Computed values

HSE06 predicts that extra O atom at an interstitial site near the amorphous Al$_{2}$O$_{3}$/amorphous In$_{3}$GaZn$_{2}$O$_{8}$ interface (6.2 Å from interface 2 inside amorphous In$_{3}$GaZn$_{2}$O$_{8}$, coordinated by 1 In + 2 O in the +2 charge state and by 2 In + 1 Zn in the -2 state) (remark: one site in one model; the defect moves or rebonds away from this site; its depth differs with its charge; this method missed its lab check) has an isotropic 17O hyperfine splitting constant of the atom bearing the most spin density, in the -1 charge state of -55.8 MHz. HSE06 gives Zr_Si near the o-Hf$_{0.5}$Zr$_{0.5}$O$_{2}$(100)/a-SiO$_{2}$ interface (1.1 Å from interface 1 in a-SiO$_{2}$, coordinated by 4 O) (remark: one site in one model; this method missed its lab check) an isotropic 17O hyperfine splitting constant of the atom bearing the most spin density, in the +1 charge state of -47.3 MHz.